Calculated properties

Task: estimate the DFT (LDA) result for As2 Mo1 Nb1 (100) [#44] (6.7 Å film).
Answer: mean nearest-neighbour (NN) spacing 2.500 angstrom, film thickness measured between the outermost atomic centers 5.358 angstrom and minimum distance between any two atoms 2.462 angstrom

Task: estimate the rVV10 result for W2Ta2S3Te3Se2 [P3m1].
Answer: DOS within ~0.4 eV of EF 0.495 states/eV per atom and energy relative to the composition-weighted average of W2Ta2S3Se5 and W2Ta2S3Te5 in their P3m1 forms 9.736 meV atom⁻¹

Q: What does DFT-PBE give for a (001) film of AuGa (about 10 Å thick, with Sn for the outermost Ga)?
A: The mean nearest-neighbour (NN) spacing is 2.669 angstrom, the vertical height h between the lowest and highest atoms is 9.322 angstrom and the dNN between a substituted site and the rest of the film is 2.856 angstrom.

Q: What does DFT (LDA) give for a nanosheet of Cd1 Cl6 Ti1 [#5] (2 layers)?
A: The E_vac − E_VBM is 7.93 eV.

Q: What does PBE+D3(BJ) give for a nanosheet of Cl2 O1 Ru1 [#71] (1 layer)?
A: The E_vac − EF is 5.67 eV.

Task: estimate the DFT-PBE result for L12 Ni3Fe (111) (8.1 Å film) (remark: doubtful: it includes the strain energy of another functional's geometry).
Answer: surface energy γ 2.00 J m⁻²

Q: What does DFT-PBE give for Ge1 Pb4 Si1 [#123]?
A: The unit-cell parameter a is 5.071 angstrom, the lattice constant c is 7.154 angstrom, the ρ is 8.389 g/cm^3, the mean nearest-neighbour (NN) spacing is 3.085 angstrom and the minimum distance between any two atoms is 3.076 angstrom.

Task: estimate the SevenNet-0+D3(BJ) (machine-learned potential) result for BST 50/50 [#107].
Answer: mean atomic volume 12.6 Å^3/atom

Task: estimate the DFT (r2SCAN) result for Ag1 Mg2 Zn1 [#225].
Answer: mean atomic volume 17.7 Å^3/atom

Task: estimate the DFT (LDA) result for a sheet of PbV2O6 [C2/m] (1 layer).
Answer: E_vac − E_CBM 5.61 eV

Q: What does DFT-PBEsol give for hcp scandium [#194]?
A: The DOS within ~0.4 eV of EF is 1.700 states/eV per atom.

Q: What does MACE-MPA-0 (machine-learned potential) give for the Al_{Hg} defect in mercuric telluride [#216] (1 in 16)?
A: The ΔE_sub is -0.34 eV.

Q: What does DFT-PBEsol give for ScInAlN3 [P3m1] (under -1.5% of biaxial strain in the (0001) plane)?
A: The theoretical largest eigenvalue gap in the neighborhood of the Fermi level is 1.524 eV and the theoretical energy gap between occupied and unoccupied states is 1.524 eV.

Q: What does DFT-PBE give for the (001) surface of ZrGe [Fm-3m] (21.6 Å film)?
A: The E_vac − EF is 4.23 eV.

Task: estimate the DFT-PBE result for As1 In2 P1 (11-20) [#156] (4.3 Å film).
Answer: E_vac − E_CBM 3.53 eV

Q: What does DFT (LDA) give for Hf1 S6 Zr2 (11-20) [#164] (7.0 Å film)?
A: The E_vac − E_VBM is 5.66 eV.

Q: What does PBE+D3(BJ) give for the Si_{Ga} defect in Ga1 In1 S2 [#186] (under +1.5% of biaxial strain in the (0001) plane, 12.5% Si)?
A: The unit-cell parameter a is 3.777 angstrom, the lattice constant c is 15.65 angstrom, the average bond length at the dopant site (4 nearest neighbors) is 2.319 angstrom and the change in average atomic volume is -0.500 %.

Q: What does rev-vdW-DF2 give for a nanosheet of CdI2-type ferrous iodide (3 layers)?
A: The DOS within ~0.2 eV of EF is 1.105 states/eV per atom, the spin polarization near the Fermi level is -96.61 % and the max. atomic spin moment ms is 3.361 Bohr magnetons.

Task: estimate the DFT-PBEsol result for a neutral Sb-on-Ga antisite (next to 1 N) in Ga2Al2N3Sb [Pm] (32-atom cell, from the pure elements).
Answer: formation enthalpy 0.74 eV

Task: estimate the DFT-PBEsol result for the Mg_{Sb} defect in a sheet of Bi1 Ge1 Sb1 Se4 (1 in 4).
Answer: unit-cell parameter a 3.955 angstrom, vertical height h between the lowest and highest atoms 10.43 angstrom, average bond length at the dopant site (6 nearest neighbors) 2.775 angstrom and relative change in area per atom -1.729 %

Q: What does AM05 give for Cd1 Hg1 Se1 Te1 (11-20) [#160] (6.7 Å film)?
A: The E_vac − E_VBM is 5.16 eV.

Task: estimate the SevenNet-0 (machine-learned potential) result for N3 Nb1 Ti1 Zr1 [#44] (remark: without LO-TO splitting).
Answer: highest phonon wavenumber at q = 0 (without LO–TO splitting) 462 1/cm

Q: What does RPBE+D3 give for rutile stannic oxide (100) [#136] (4.8 Å film)?
A: The E_vac − E_CBM is 6.15 eV.
When SnO2 (P42/mnm) is measured, the electron affinity is 4.5 eV.

Q: What does DFT-PBEsol give for trigonal barium silicide (11-20) (6.1 Å film)?
A: The DOS within ~0.2 eV of EF is 0.528 states/eV per atom.